| Compound | Space group | Functional | Resistivity times mean free path along worst axis [×10⁻¹⁶ Ω m²] |
|---|---|---|---|
| Y₂Cu₃In | Fmmm, no. 69 | DFT (r2SCAN) | 13.7 |